Computed values

Formula  Symmetry  Method  Vibrational Helmholtz energy A_vib at 50 K [meV per atom]  Vibrational Helmholtz energy A_vib at 100 K [meV per atom]  Vibrational Helmholtz energy A_vib at 200 K [meV per atom]  Vibrational Helmholtz energy A_vib at 298 K [meV per atom]  Vibrational Helmholtz energy A_vib at 600 K [meV per atom]  Vibrational Helmholtz energy A_vib at 1000 K [meV per atom]
Ag2GaS3  Cc  DFT (r2SCAN)  32  26  4  -28  -170  -417
monoclinic Ba3P3Sn  P2_1/c  r²SCAN+rVV10  24  18  -8  -44  -201  -468